formula & symmetry & system & theory & result \\
\hline
GdSBr & P4/nmm & - & GGA-PBEsol & calculated band gap 0.6 eV \\
In$_4$Al$_2$P$_3$As$_3$ & P3m1 & - & GAM & ΔE$_f$ 0.0 eV per atom \\
Mn$_2$Fe$_3$Pd$_2$Ni$_3$ & P4/mmm & - & GGA-PBEsol & net magnetization 1.8 μB per atom \\
V5MnSi2 & P-4m2 & +0.75% uniaxial strain along [001] & r²SCAN & lattice parameter a 4.607 angstrom; lattice parameter c 4.669 angstrom; ρ 6.130 g/cc; nearest-neighbor distance averaged over all atoms 2.377 angstrom; shortest Mn–neighbor distance in the first coordination shell 2.334 angstrom; longest Mn–neighbour distance in the first coordination sphere 2.828 angstrom \\